Formula; Space group; Case; Functional; Remark; Result
Lu2S2Te(010); Immm, orthorhombic; thickness t = 7.8 Å; DFT-LDA; -; ionization potential (IP) 5.62 eV
Sc3CoRh2Pt6; C2/m, monoclinic; -; r2SCAN meta-GGA; doubtful; "Γ-point frequency of the computational cell's topmost phonon branch 260.4 cm^-1; excess enthalpy over a mechanical mixture of P4/mmm ScRhPt2 and P4/mmm ScCoPt2 -5.337 meV atom⁻¹"
3C-carborundum; F-43m, cubic; Br substitutional on C, doped with 6.25% bromine; MS-B86bl; -; theoretical electronic gap between occupied and empty levels 0.000 eV
UIr3; Pm-3m, cubic; -; HSE06 hybrid DFT; doubtful: it includes the strain energy of another functional's geometry; ΔE_f -0.79 eV per atom